Computed values

TM gives intermetallic Ca5MgGa2 in Fmmm a D(E) averaged from about 0.4 eV below to about 0.4 eV above EF of 0.885 states/eV per atom.